Simulation summary

According to r²SCAN, MnFe4Co3 (No. 166) has a lattice parameter along the a axis of 8.037 Å and a unit-cell parameter c of 4.947 Å.
At the MEAM (force field) level, MoPd5 (No. 65) shows a V/N of 14.8 Å3/atom.
According to HSE, the (0001) facet of Mg2In7 (No. 162) (21.9-Å-thick slab) (remark: doubtful: it includes the strain energy of another functional's geometry) has a surface energy σ of 0.53 J/m^2.
At the HSE12 level, the (001) facet of Mg2Pd4Sn3 (No. 12) (9.1-Å-thick slab) shows a calculated band gap of 0.00 eV.
According to GGA-PBEsol, V substituting for Pb in PbSe2 (I4/mcm) (6.25% V) (remark: doubtful: the moment doesn't fit the electron count, so bands are partly filled on this k-mesh) has a total spin moment m_s of the cell of 2 μB and a max. atomic spin moment m_s of 1.710 μB.
According to r²SCAN+rVV10, a nickel-on-mercury substitution (Ni_Hg) in coloradoite (mercury telluride) (1/16 substitution) (remark: doubtful: the moment doesn't fit the electron count, so bands are partly filled on this k-mesh) has a total spin moment m_s of the cell of 1.852 μB and a max. atomic spin moment m_s of 1.000 μB.
According to GGA-PBEsol, a (10-10) film of CoSn (≈10 Å thick, Sn → Si substitution at the outermost Sn sites) has a density of electronic states g(E) within roughly 0.2 eV on either side of the Fermi level of 0.927 states/eV per atom, a spin polarization P close to the Fermi level of -32.05 % and a max. atomic spin moment m_s of 0.433 μB.
At the r²SCAN level, SrMgAl4 (No. 191) shows a V/N of 22.4 Å3/atom.
At the r²SCAN level, a neutral tungsten-site vacancy (V_W) in WMoSn (No. 139) (30-atom host supercell) shows a density of electronic states g(E) within roughly 0.4 eV on either side of the Fermi level of 0.454 states/eV per atom.
According to GGA-PBEsol, a neutral Pt vacancy in Y4PtSe2S (P2/m) (32-atom cell) has a density of electronic states g(E) within roughly 0.4 eV on either side of the Fermi level of 0.530 states/eV per atom.
According to HSE, Hf substituting for Ti (site 3 of 5) in Ti5V3Al2N6 (P3m1) (20% Hf) has a density of electronic states g(E) within roughly 0.4 eV on either side of the Fermi level of 0.329 states/eV per atom.
According to GGA-PBEsol, a neutral silicon-site vacancy (V_Si) (site 2 of 6) in ordered Sn0.5Si3Ge2.5C (No. 1) (28-atom simulation cell, with respect to the elemental phases) (remark: doubtful: a label or description may not fit the structure that was computed) has a ΔE_f of 0.94 eV.